{"compound": "AlN", "system": "Auᵢ center, charge +1, no free-carrier scattering, 1e20 defects/cm³, averaged over directions", "method": "HSE06 (partly with r2SCAN force constants) + T-matrix and Boltzmann transport", "remark": "the same calculation in r2SCAN missed its lab check on dopants that give free carriers; the defect's scattering is probably a little low; rough, as an atom is too loosely held to be harmonic", "phonon thermal conductivity at 300 K including only the defect's force-constant perturbation and not its mass [W/mK]": 126}
{"compound": "ZnO", "system": "C_O center, charge +3, 1 unpaired electron, C relaxed off the site, like an interstitial beside a vacancy, no free-carrier scattering, 1e20 defects/cm³", "method": "HSE06 (partly with r2SCAN force constants) + T-matrix and Boltzmann transport", "remark": "the same calculation in r2SCAN missed its lab check on dopants that give free carriers; the defect's scattering is probably a little low; leaves out scattering by the defect's spin or reorientation; rough, as an atom is too loosely held to be harmonic", "lattice thermal conductivity perpendicular to the c axis at 300 K [W/mK]": 13.1, "lattice contribution to the thermal conductivity in the c direction at 300 K [W/mK]": 15.5}
{"compound": "4H-SiC", "system": "Mn_Si center, 4H polytype, quasi-cubic (k) Si site, charge -1, 4 unpaired electrons, no free-carrier scattering, 1e20 defects/cm³, averaged over directions", "method": "r2SCAN + T-matrix and Boltzmann transport", "remark": "this method missed its lab check on dopants that give free carriers; leaves out scattering by the defect's spin or reorientation; rough, as its electronic state depends on the k-points; sensitive to a small gap between the defect's levels", "lattice thermal conductivity at 300 K with defect scattering from the mass difference only [W/mK]": 288}
{"compound": "InP", "system": "C_In center, charge -1, C relaxed off the site, no free-carrier scattering, 1e20 defects/cm³", "method": "PBEsol (partly with r2SCAN force constants) + T-matrix and Boltzmann transport", "remark": "the same calculation in r2SCAN missed its lab check on dopants that give free carriers; the defect's scattering is probably a little low; rough, as its electronic state depends on the k-points; the force constants are rough", "κ_L (300 K, defect IFC perturbation only) [W/mK]": 16.2}
{"compound": "rutile SnO₂", "space_group": "P4₂/mnm", "system": "Fe_Sn center, charge -1, 5 unpaired electrons, no free-carrier scattering, 1e20 defects/cm³, averaged over directions", "method": "PBEsol (partly with r2SCAN force constants) + T-matrix and Boltzmann transport", "remark": "the same calculation in r2SCAN missed its lab check on dopants that give free carriers; leaves out scattering by the defect's spin or reorientation", "lattice thermal conductivity at 300 K with defect scattering from the mass difference only [W/mK]": 35.0}
{"compound": "GaAs", "system": "Znᵢ center, charge +1, 1 unpaired electron, no free-carrier scattering", "method": "r2SCAN + T-matrix and Boltzmann transport", "remark": "this method missed its lab check on dopants that give free carriers; the defect's scattering is probably a little low; leaves out scattering by the defect's spin or reorientation", "lattice thermal conductivity at 300 K for a defect concentration of 1 × 10¹⁷ cm⁻³ [W/mK]": 42.5, "phonon heat conductivity for 1 × 10¹⁸ defects per cubic centimetre at 300 K [W/mK]": 42.0, "κ_lat(300 K) at a defect concentration of 1×10¹⁹ cm⁻³ [W/mK]": 38.3, "lattice thermal conductivity at 300 K for a defect concentration of 1 × 10²⁰ cm⁻³ [W/mK]": 25.1, "κ_L at 300 K with 1 × 10²¹ defects/cm³ [W/mK]": 10.7}
{"compound": "α-Al₂O₃", "space_group": "R-3c", "system": "C_Al center, charge -1, no free-carrier scattering, averaged over directions", "method": "PBEsol (partly with r2SCAN force constants) + T-matrix and Boltzmann transport", "remark": "the same calculation in r2SCAN missed its lab check on dopants that give free carriers; the defect's scattering is probably a little low", "lattice thermal conductivity at 300 K for a defect concentration of 1 × 10¹⁷ cm⁻³ [W/mK]": 36.4, "phonon heat conductivity for 1 × 10¹⁸ defects per cubic centimetre at 300 K [W/mK]": 36.3, "κ_lat(300 K) at a defect concentration of 1×10¹⁹ cm⁻³ [W/mK]": 35.1, "lattice thermal conductivity at 300 K for a defect concentration of 1 × 10²⁰ cm⁻³ [W/mK]": 27.9, "κ_L at 300 K with 1 × 10²¹ defects/cm³ [W/mK]": 14.8}
{"compound": "β-Si₃N₄", "system": "S_N center, 2c (on the threefold axis) N site, charge -1, no free-carrier scattering, 1e20 defects/cm³", "method": "PBEsol (partly with r2SCAN force constants) + T-matrix and Boltzmann transport", "remark": "the same calculation in r2SCAN missed its lab check on dopants that give free carriers; the defect's scattering is probably a little low; this method makes the pure crystal's conductivity far too high", "lattice thermal conductivity perpendicular to the c axis at 300 K [W/mK]": 63.9, "lattice contribution to the thermal conductivity in the c direction at 300 K [W/mK]": 122}